Simulation summary

## Sr3WO6 (P4_3), temperature: 300
DFT (PBEsol) results
proportion of heat-carrying phonon scattering caused by 4-phonon interactions at 300 K (Peierls-Boltzmann equation, DFT-PBEsol): 8.2 %
thermal-conductivity-weighted median phonon mean free path Λ50 at 300 K (Boltzmann transport, PBEsol): 28.6 nm